Computed values

amorphous InGaZnO4 of low density (5.53 g/cm³), In atom (neighbours O at 2.08, 2.09, 2.12, 2.16 and 2.18 Å; nearest metal Zn at 2.94 Å; 5.31 Å from the defect) at an O vacancy (charge +1; the missing O was bonded to 3 In and 1 Zn; nearest metals In at 1.9 Å, Zn at 2.2 Å, In at 2.5 Å, In at 2.8 Å and In at 2.9 Å); r²SCAN (remark: not checked against measurements; a learned potential made the glass; this method's Ga and In couplings were 30 to 70% too small in two measured radicals; the isotropic part lacks core polarization; this form is never the stable one in HSE06); isotropic hyperfine constant A$_{iso}$ of ¹¹⁵In 158 MHz; ¹¹⁵In hyperfine interaction along the principal axis of weakest coupling 154 MHz; ¹¹⁵In A-tensor principal value (middle by absolute value) 155 MHz; principal value of A(¹¹⁵In) with the largest magnitude 165 MHz
amorphous indium gallium zinc oxide with an atomic ratio of In:Ga:Zn = 1:2:1, In atom (neighbours O at 2.10, 2.12, 2.15, 2.17, 2.20 and 2.37 Å; nearest metal Zn at 2.89 Å; 5.36 Å from the defect) at an O vacancy holding one H (charge 0; as H on metal; the missing O was bonded to 2 In and 1 Ga; nearest metals Zn at 1.7 Å, Ga at 1.9 Å, In at 2.4 Å, In at 2.5 Å and In at 3.8 Å); LAK on r²SCAN geometries (remark: not checked against measurements; a learned potential made the glass; it may ionize in a larger cell; the isotropic part lacks core polarization; this form is never the stable one in HSE06); isotropic hyperfine constant A$_{iso}$ of ¹¹⁵In 164 MHz; ¹¹⁵In hyperfine interaction along the principal axis of weakest coupling 159 MHz; ¹¹⁵In A-tensor principal value (middle by absolute value) 160 MHz; principal value of A(¹¹⁵In) with the largest magnitude 173 MHz